Computed values

Compound  Case  Functional  Remark  Substitution energy [eV]
alpha-cristobalite GeO2  Ti_{Ge} center, on 1 of 8 sublattice sites  OFR2  doubtful: it includes the strain energy of another functional's geometry  -4.16